Calculated properties

calcium metaniobate in Pc | r2SCAN+U | magnetization M 0.0 μB per atom